DFT results

DFT-HSE06 predicts that CrIr (Pmma) has a computed VBM–CBM gap of 0.00 eV.
DFT-PBEsol gives the (100) surface of SrB2C2 (P4/mbm) (10.8 Å film) a computed minimum direct energy gap of 0.837 eV.
DFT-HSE06 predicts that a Li dopant on a Zn site (site 2 of 4) in Cd2Zn4STe5 (P1) (1/8 substitution) (remark: doubtful: it includes the strain energy of another functional's geometry) has an energy of substitution of 0.41 eV.
DFT (LDA) predicts that Hg2SrZnO4 (P2/m) (remark: doubtful: it includes the strain energy of another functional's geometry) has an excess enthalpy over a mechanical mixture of R-3m HgZnO2 and R-3m HgSrO2 of 67.90 meV atom⁻¹.
DFT-HSE06 predicts that a N dopant on an O site in Na3POS3 (Cmc21) (1/4 substitution) has an a of 9.552 Å, a length of lattice vector b of 11.62 Å, a c lattice constant of 5.991 Å, a mean dopant–nearest-neighbour distance of 1.599 Å and a relative variation of the volume per atom of 0.952 %.
MACE-MPA-0 (machine-learned potential) gives Ta substituting for Zr in ZrTi4Co (P4/mmm) (1 in 4) an energy of substitution of 0.24 eV.
DFT-HSE06 predicts that K3NaAu2As2 (Pm) has a volume per atom of 28.5 Å3/atom.
HSE12 predicts that Nb substituting for Hf (next to 4 C and 1 N) in Hf8C4N3 (C2/m) (1 in 16) has a density of states within about 0.4 eV of the Fermi energy of 0.172 states/eV per atom.
DFT-HSE06 predicts that a neutral Pd antisite on the Ag site in PdAgF4 (P21/c) (24-atom host supercell, chemical potentials taken from the elemental phases) (remark: doubtful: it includes the strain energy of another functional's geometry) has a ΔEf of -0.12 eV.
DFT-HSE06 predicts that TaMo5(10-10) surface (P-3m1) (15.5 Å thick film) has a computed VBM–CBM gap of 0.00 eV.
MS0 predicts that a Rh dopant on a Hf site in monoclinic HfO2 (1/8 substitution) (remark: doubtful: it includes the strain energy of another functional's geometry) has an energy of substitution of 9.57 eV.
DFT-PBEsol predicts that Fe12CoNiPt2 (I4/mmm) has a ΔEf of -0.01 eV per atom.
BLYP predicts that a Nb dopant on a vanadium site (site 2 of 2) in V2WMoSi8 (P2/m) (1/4 substitution) (remark: doubtful: it includes the strain energy of another functional's geometry) has an energy of substitution of -0.10 eV.
DFT-HSE06 predicts that the (11-20) surface of PdAg5Sn2 (P3m1) (7.7 Å film) has a work function φ of 4.14 eV.
DFT-r2SCAN predicts that a neutral Ir vacancy defect (site 1 of 2) in BaLa8Ir4 (P-1) (cell size N_atoms = 26) has a mean outward displacement of first-shell atoms from the defect site of 0.053 Å and a greatest distance moved by any host atom of 0.100 Å.
N12 gives a Pb dopant on an In site (site 4 of 5) in In5AlAs3Sb3 (Pm) (1/10 substitution) (remark: doubtful) an energy of substitution of 0.87 eV.
vdW-DF2 predicts that CdBeHg2Te4 (I-42m) has a θD from elastic constants of 150.2 K.
DFT (LDA) gives Rb2PdSe2(100) surface (Immm) (7.6 Å thick film) an ionisation energy of 2.63 eV.
HSE06+D3(BJ) gives AsSb3P2 (Cm) (remark: doubtful: it includes the strain energy of another functional's geometry) a ΔEf of 0.13 eV per atom.
DFT-HSE06 predicts that AgIn5 (I4/mcm) has a density of states within about 0.4 eV of the Fermi energy of 0.354 states/eV per atom.
optB88-vdW gives Co4Hf2SiGe3 (Amm2) a density of states within about 0.4 eV of the Fermi energy of 0.653 states/eV per atom.
DFT-PBEsol predicts that Rb2YScS4(11-20) surface (P-3m1) (5.9 Å thick film) has a surface formation energy of 0.67 J m⁻².
AM05 predicts that MgZnAgF5 (Cmc21) (remark: doubtful: it includes the strain energy of another functional's geometry) has an excess enthalpy over a mechanical mixture of Cmcm Mg2AgF5 and Cmcm Zn2AgF5 of 0.106 meV atom⁻¹.
rMS-RPBEl predicts that a neutral C vacancy defect (site 2 of 2) in Ta5Nb3C2N2 (P3m1) (cell size N_atoms = 48) has a density of states within about 0.4 eV of the Fermi energy of 0.424 states/eV per atom.
DFT-PBEsol predicts that MgSc2Ir (Fm-3m) has a density of states within about 0.2 eV of the Fermi energy of 0.804 states/eV per atom and an avg. Fermi velocity vF of 2.916 10⁵ m/s.
DFT-PBEsol predicts that Ga4Al2As3P3 (C2) has an empirical-model Hv of 6.935 GPa, a vL (polycrystal) of 5.750 km/s, a transverse wave speed cT in a polycrystalline solid of 3.306 km/s and a θD from elastic constants of 393.6 K.
DFT (LDA) predicts that a neutral Al vacancy defect (site 1 of 3) in MoRu4Al3 (P4/mmm) (32-atom host supercell, chemical potentials taken from the elemental phases) (remark: doubtful: it includes the strain energy of another functional's geometry) has a ΔEf of 4.39 eV.
HSE03 predicts that the (100) surface of Mg2Cd3Te5 (C2) (5.1 Å film) has an ionisation energy of 6.02 eV.
DFT-HSE06 gives a neutral As vacancy in Ga3AsSb2 (Pmm2) (24-atom cell, from the pure elements) (remark: doubtful: it includes the strain energy of another functional's geometry) a ΔEf of 3.55 eV.
BEEF-vdW gives a Ga dopant on a B site in Ta3B2 (P4/mbm) (Ga doping level: 25%) (remark: doubtful: the average over energy may be far from the value at the Fermi level itself, and can even change the other way) a density of states within about 0.4 eV of the Fermi energy of 0.342 states/eV per atom.
DFT-PBEsol predicts that Fe2HfSi2(010) surface (Pbcm) (3.5 Å thick film) has a density of states within about 0.2 eV of the Fermi energy of 0.743 states/eV per atom, a spin polarization near EF of -21.95 % and a largest single-site spin moment (m_max) of 1.417 μB.
DFT-PBEsol gives YTaIr2Sb2(110) surface (Pmn21) (12.0 Å thick film) an electron affinity of 3.75 eV.